According to HSE06 ΔSCF on r2SCAN+rVV10 geometries, a surface Hf atom (bonded to 6 O, and to O of the adsorbate; 1.3 Å below the adsorbate-free surface's top heavy atom) beside intact adsorbed EtCOOH on bare monoclinic HfO2(-111) (coverage 0.76 per nm²) (remark: its lab check passed, but had no case like this; its calibration, in a metal, may not carry over; at best metastable, as a reacted form is lower; a bond of the surface opens; less sure for a transition metal in a compound) has a Hf 4f7/2 binding energy (referenced to the vacuum level of the adsorbate-free surface, calibrated to one measured line) of 21.65 eV.